Calculated properties

Formula	Symmetry	Case	Theory	Remark	Volume per atom [Å³/atom]
PtNi2Ge4	R-3m	-2.4% biaxial strain in the (0001) plane	PET-OMat-S (machine-learned potential)	-	15.2
CaPdAgSi2	I-4m2	-	r2SCAN	-	18.1
Cu2SnTe3	Cc	-1% uniaxial strain along [001]	PET-OMat-S (machine-learned potential)	-	29.3
MnCo2Ni	P4/mmm	-	MS1	doubtful	11.6
TiSiGe	P2/c	biaxial ε∥ = -1.5%, (010) plane	PBEsol	-	14.2
KCd2BO3F2	R32	-	SevenNet-l3i5 (machine-learned potential)	-	21.1
Cu2ZnSnSe2Te2	P1	-	PBEsol	-	25.3
InGeP	P6_3mc	biaxial ε∥ = -1.5%, (11-20) plane	PBEsol	-	20.8